Simulation summary

r2SCAN+U run on Li2CoCr2O6 (space group C2/m, monoclinic) finished: net magnetic moment = 0.5 μB/atom